First-principles data

When the (0001) surface of CO2 (space group P3221) (4.6 Å film) is calculated with GGA-PBE, the ionization potential is 9.2 eV.

When a 2D form of monoclinic ordered In0.75Ga0.25Te0.25Se0.75 (space group No. 8) (1 layer) is calculated with PBE+D3(BJ) (remark: doubtful), the ionization potential is 5.9 eV.

We ran PBEsol+D3(BJ) on the (001) monoclinic ordered Ge0.5Si0.5O2 surface (space group No. 4) (14.3 Å film) and found that its ionization potential is 7.9 eV.

When the (11-20) trigonal MgIn2HfO6 surface (space group No. 164) (5.2 Å film) is calculated with HSE06@PBE, the ionization potential is 6.8 eV.